Computed values

rev-vdW-DF2 predicts that Mo on W's site in free-standing monolayer WS2 (2H) under 2% biaxial tension has a favoured charge state q for EF in the middle of the gap of 0.00 e.